DFT results

AmBrCl (Pnma)
functional: r2SCAN+rVV10
electrons per atom (filled shells, Am 6d): 1.2
electrons per atom (filled shells, Am 5f): 7.0
band centre from the valence band top (filled shells, Am 5f): -0.21 eV
electrons per atom (filled shells, Br 4p): 5.3
band centre from the valence band top (filled shells, Br 4p): -4.71 eV
electrons per atom (filled shells, Cl 3p): 5.3